First-principles data

compound & symmetry & system & theory & electronic density of states near the Fermi level (within about 0.2 eV) [states/eV per atom] & average Fermi velocity [10⁵ m/s] & near-EF spin polarization [%] & maximum spin magnetic moment on a single atom [μB] \\
\hline
rhombohedral CCoV₂ & R3m, No. 160 & on the lattice of V2IrC & DFT (LDA) & 0.946 & 2.102 & -4.20 & 0.588 \\